Simulation summary

Calculations on the (0001) InSnNb2S4 surface [P-3m1] with r²SCAN+rVV10 yield a WF of 6.13 eV.
With DFT (r2SCAN), we obtain for the (131) Pt2RhSi surface [Cmcm] a WF of 5.29 eV.
With DFT (r2SCAN), we obtain for the (01-18) surface of ZrTaC2 [R-3m] a WF of 3.40 eV.
With r²SCAN+rVV10, we obtain for the (001) SrNb2Se4 surface [P2_1/m] a WF of 4.25 eV.